First-principles data

Task: estimate the SCAN result for AgAlTe2 [I-42d].
Answer: enthalpy of formation -0.4 eV atom⁻¹